First-principles data

Crystal & Case & Theory & Remark & Quadrupole coupling C_Q of ¹⁷O [MHz] \\
\hline
amorphous In-Zn oxide (In:Zn = 1:2) & O atom (bonded to 2 In and 1 Zn; 2.95 Å from the defect) at an O vacancy holding one H (charge +1; as H on metal; the missing O was bonded to 3 In and 1 Zn; nearest metals Zn at 2.1 Å, In at 2.1 Å, In at 2.6 Å, In at 3.1 Å and In at 3.2 Å) & HSE06 on r2SCAN geometries & such values missed their lab check; a learned potential made the glass & -3.56 \\